Calculations on Ca substituting for Na in NaLa2RuO6 (P21/c) (1 in 4) with optB88-vdW (remark: not the ground state) yield a total spin magnetic moment of the cell of 11 μB and a largest atomic spin magnetic moment of 1.771 μB.